DFT results

Ge6Sn2Se7Te [Pm] / DFT-r2SCAN / volume: 25.4 Å³/atom
Pt6GeSi2 [P-6] / PET-OMAD-S (machine-learned potential) / elastic constant C44: 75.53 GPa / Poisson's ratio (Hill average): 0.402 / longitudinal speed of sound in a polycrystal: 4.116 km/s / transverse speed of sound in a polycrystal: 1.667 km/s / elastic Debye temperature: 230.0 K
PbRuP2 [R3m], at 4 GPa / PET-OMAD-S (machine-learned potential) / volume: 21.1 Å³/atom
ZrSiS [P4/nmm] / PW91 (remark: doubtful: it includes the strain energy of another functional's geometry) / energy of formation: -1.24 eV/atom
Ni2GeO4F2 [Pnma] / r2SCAN+rVV10 / net moment: 0.22 μB/atom
In4GaAsSb4 [Cm] / DFT-PBEsol / volume: 32.0 Å³/atom
Hf2NbO6 [P-3m1], +3% biaxial strain in the (0001) plane, other dimensions held / MACE-MPA-0 (machine-learned potential) / energy relative to the unstrained cell: 32.21 meV/atom / mean in-plane stress, positive in tension: 14.49 GPa
WV [Pm-3m] / PET-OMat-S (machine-learned potential) / volume: 14.7 Å³/atom
Zn3Mg2S4Se [R3m] / PET-OMAD-S (machine-learned potential) / volume: 21.1 Å³/atom
Pb2TeS [R-3m] / DFT (LDA) / energy of formation: -0.53 eV/atom
vacancy-ordered double perovskite PtCs2Cl6, under biaxial strain of -0.75% in the (001) plane / DFT-PBEsol / static permittivity: 5.5
Ti3HfO8 [P2/m] / SCAN / calculated smallest direct gap: 2.418 eV
VWN2 [Pmm2] / PET-OMAD-S (machine-learned potential) / energy of formation: -0.93 eV/atom
Sc4IrPtGa2 [R-3m], -0.8% biaxial strain in the (0001) plane / PET-OMat-S (machine-learned potential) / volume: 18.0 Å³/atom
Ni3PtGe2Si2 [Pm], under biaxial strain of +4.5% in the (001) plane / SevenNet-0 (machine-learned potential) / volume: 14.0 Å³/atom
Ge3Si3N8 [Pm] / HSE03 / calculated band gap: 4.46 eV